First-principles data

HSE06 gives O vacancy in low-density a-InGaZnO4 (density 4.75 g/cm³) (mean value for 4 oxygen sites, each adjacent to 1 indium, 1 gallium and 1 zinc atoms) (remark: a learned potential made the glass; not checked against measurements; the RPA puts such levels lower in energy) a (2+/0) defect level below the bottom of the conduction band of 0.47 eV, a position of the +2/0 charge-state transition below the conduction band bottom, once each charge state has taken any downhill hop of 0.39 eV and a depth of the +2/0 charge-transition level below the conduction-band minimum, same site for both charge states of 0.47 eV.